Crystal, Space group, Case, Theory, Remark, Result
RuIrCuAl, P4mm, "(110) surface, 4.0 Å film", HISS+SOC, -, vacuum work function 4.82 eV
MgTiPdIn, #99, -, GGA-PBEsol, -, compression modulus 83 GPa
TiTaSb, I4/mmm, "neutral Ti vacancy, 30-atom cell", GGA-PBEsol, -, DOS within ~0.4 eV of E_F 0.668 states/eV per atom
Ca2Pt7CuP3, I-4m2, "neutral P vacancy (5-fold site), 26-atom cell, from the pure elements", GGA-PBEsol, doubtful: the cell's symmetry or starting geometry may have kept it from a lower structure, E_f 3.26 eV
Y3Sc5N8, #6, "neutral Y-on-Sc antisite defect (site 3 of 5), 32-atom host supercell, chemical potentials taken from the elemental phases", GGA-PBEsol, -, E_f 0.55 eV
perovskite strontium ferrate(IV), -, "Ta on the Sr site, 1 out of 7", r²SCAN+rVV10, -, DOS within ~0.4 eV of E_F 0.195 states/eV per atom; DOS spin polarization near E_F 3.34 %; net spin magnetisation per cell 30.77 μB; highest spin magnetic moment among all atomic sites 3.661 μB
(001)-oriented Ba2Pb surface, #62, 15.9 Å thin film, rev-vdW-DF2, -, vacuum work function 2.84 eV
AsSe2, #12, "sheet, 3-layer slab", rVV10, -, energy of cleavage 0.47 J/m^2
Ce2Ni2Sn, Immm, -, GGA-PBEsol, -, DOS within ~0.2 eV of E_F 2.145 states/eV per atom; DOS spin polarization near E_F 26.95 %; highest spin magnetic moment among all atomic sites 0.246 μB
IrIn2BiO8, Cmmm, "neutral O vacancy (next to 1 Bi and 2 In), 24-atom cell", r2SCAN meta-GGA, not the ground state, net spin magnetisation per cell 4 μB; highest spin magnetic moment among all atomic sites 0.905 μB
ScAuCuGa, #216, -, r2SCAN meta-GGA, -, formation energy from the elements -0.51 eV per atom
TiAuAl, #107, -, PET-MAD-S 1.6 (machine-learned potential), -, volume 16.3 Å^3/atom